Calculated properties

transition-state theory on r2SCAN+rVV10 predicts that one N2 molecule in GeO2 (amorphous) (at one cell's bottleneck, in a ring of 8 Ge and 8 O atoms, centred 1.38 Å from the nearest atom of the undisturbed glass, closest contact N to O 2.63 Å) (remark: not checked against measurements; a learned potential made the glass; bonds of the glass change; uncertain by an order of magnitude or more; a real film may be far more permeable) has a log10 P at 25 °C for that cell (dilute-gas permeability P in mol/(m·s·Pa)) of -37.9, a log10 P at 200 °C for that cell (dilute-gas permeability P in mol/(m·s·Pa)) of -29.4 and a log10 P at 400 °C for that cell (dilute-gas permeability P in mol/(m·s·Pa)) of -25.1. transition-state theory on r2SCAN+rVV10 gives one HCl molecule in GeSe2 (amorphous) (remark: not checked against measurements; a learned potential made the glass; uncertain by an order of magnitude or more; a real film may be far more permeable; in some cells the gas only turns or shifts at the saddle, or the barrier is only a lower bound for its path, or a lower path may be missing, or the top is approximate, as no saddle converged, or one of the path's saddles is unconfirmed, so the barrier may be too low) a log₁₀[P/(mol m⁻¹ s⁻¹ Pa⁻¹)] for the dilute gas at 200 °C, 5-cell median of -20.8 and a log₁₀[P/(mol m⁻¹ s⁻¹ Pa⁻¹)] for the dilute gas at 400 °C, 5-cell median of -19.1. transition-state theory on r2SCAN+rVV10 gives one NO molecule in amorphous TiSi2O6 (at one cell's bottleneck, in a ring of 7 Si and 7 O atoms, centred 1.76 Å from the nearest atom of the undisturbed glass, closest contact N to O 2.48 Å) (remark: not checked against measurements; a learned potential made the glass; the search can miss sites where the gas takes an electron or reacts; uncertain by an order of magnitude or more; a real film may be far more permeable) a log10 P at 200 °C for that cell (dilute-gas permeability P in mol/(m·s·Pa)) of -22.6, a log10 P at 400 °C for that cell (dilute-gas permeability P in mol/(m·s·Pa)) of -20.5 and a log10 P at 900 °C for that cell (dilute-gas permeability P in mol/(m·s·Pa)) of -18.2.